First-principles data

Compound  Case  Theory  Distance H···N (to the nearest acceptor that the N-H faces) [Å]  Distance N···N (to the nearest acceptor that the N-H faces) [Å]  Angle N-H···N (to the nearest acceptor that the N-H faces) [degrees]
GaN  (Mg_Ga + Hᵢ) complex, charge 0, Cs symmetry, atom: the defect's H, with 1 N as neighbours  r²SCAN  2.26  2.97  126